Calculated properties

Within DD-PBE0 on HSE06 geometries, a Ge atom occupying a Zr lattice site neighboring a Ta atom occupying a Zr lattice site in monoclinic ZrO2 (charge state 0, total spin 1/2, approximate point group C1) (remark: this charge is never the stable one) is found to have a N↑ − N↓ summed over all Ge atoms of 0.48 electrons, a N↑ − N↓ summed over all O atoms of 0.46 electrons, a N↑ − N↓ summed over all Ta atoms of 0.01 electrons and a N↑ − N↓ summed over all Zr atoms of 0.05 electrons.